Calculated properties

Pd3CuAl4 (P4/mmm); r²SCAN; zz component of the Cu electric-field-gradient tensor in its principal axis system -1.74 ×10²¹ V/m²; Cu quadrupolar asymmetry parameter ηQ 0.00; magnitude of the Cu quadrupole coupling constant 9.25 MHz; frequency of the uppermost Cu NQR line 4.63 MHz
La2CoPtO6 (P2_1/c); r2SCAN+U; shear modulus 53.2 GPa; Young's modulus (Y) 144 GPa; negative ratio of transverse to axial strain 0.36; theoretical density 8.25 g/cm3; incompressibility K 166 GPa; universal anisotropy 0.40